| crystal | case | functional | remark | result |
|---|---|---|---|---|
| H interstitial in amorphous In-Si-O (In:Si = 14:1) | independent structural model 6 with 152 atoms | DD-PBE0 | a learned potential made the glass; not checked against measurements | conduction band minimum minus the (+1/-1) transition level from the lowest formation energy over sites in each charge state (only the hydride included for -1) -1.20 eV; CTL (+1/-1) depth from the CBM, most stable site at each charge -0.77 eV |
| interstitial O in amorphous InGaZnO4 (cooled at 3 K/ps) | at a site where it rests at charge 0 as a peroxide ion, with O bonded to Ga at 2.01 Å, In at 2.19 Å, In at 2.30 Å, and O bonded to Zn at 1.96 Å, In at 2.42 Å | HISS | a learned potential made the glass; not checked against measurements, and a related check on crystals missed; one site in one model | Ec − ε(0/-2) 1.19 eV; ε(0/-2) − Ev 2.37 eV |
| H interstitial in amorphous Sn-Zn-O (Sn:Zn = 1:2) | sample-averaged | DFT-HSE06 | a learned potential made the glass; not checked against measurements; the RPA puts such levels lower in energy; some of its traps are shallow in r2SCAN, and may ionise in a larger cell | CTL (+1/-1) depth from the CBM, most stable site at each charge -0.39 eV |
| an interstitial O2 molecule in amorphous Ga-Zn oxide (Ga:Zn = 1:1) | at a site beside a void where it rests at charge 0 as a triplet O2 molecule, with O bonded to Zn at 2.36 Å, and O bonded to no metal | HISS | a learned potential made the glass; not checked against measurements, and a related check on crystals missed; one site in one model | Ec − ε(0/-2) 1.37 eV; Ec − ε(0/-1) 1.49 eV; Ec − ε(-1/-2) 1.25 eV |
| self-trapped holes (a peroxide at charge +2) in amorphous In-Ga-Zn oxide (In:Ga:Zn = 1:1:2) | on atoms within a few Å of an O site at the top of the valence band, originally bonded to Zn at 1.95 Å, Zn at 2.02 Å, In at 2.12 Å, In at 2.35 Å | HSE06 (relaxed in HSE06) | a learned potential made the glass; not checked against measurements, and a related check on crystals missed; one site in one model | Ec − ε(+2/0) 1.70 eV; donor ionization energy (+1/0) 1.96 eV; ε(+2/0) − Ev 0.95 eV; ε(+1/0) − Ev 0.69 eV |
| H interstitial in amorphous In-Sn-O (In:Sn = 5:1) | sample-averaged | HISS | a learned potential made the glass; not checked against measurements; some of its traps are shallow in r2SCAN, and may ionise in a larger cell | CTL (+1/-1) depth from the CBM, most stable site at each charge -0.75 eV |
| O interstitial in amorphous In-Ga-Zn-O (In:Ga:Zn = 1:2:1) | where the defect of charge 0 is a peroxide species, first O coordinated to Ga at 1.87 Å and Zn at 2.22 Å, second to Zn at 1.96 Å and In at 2.15 Å | HSE06 (relaxed in HSE06) | a learned potential made the glass; not checked against measurements, and a related check on crystals missed; the RPA puts such levels lower in energy; one site in one model; includes a lasting rearrangement of the glass | Ec − ε(0/-2) 1.19 eV |
| O interstitial in amorphous Ga-Zn-O (Ga:Zn = 5:1) | site whose relaxed q = 0 state is a peroxy group, bonds in Å: first O to Ga 1.98 and Zn 2.02, second O to Ga 1.89 and Zn 2.06 | HISS | a learned potential made the glass; not checked against measurements, and a related check on crystals missed; one site in one model; includes a lasting rearrangement of the glass | Ec − ε(0/-2) 1.97 eV; ε(0/-2) − Ev 2.46 eV |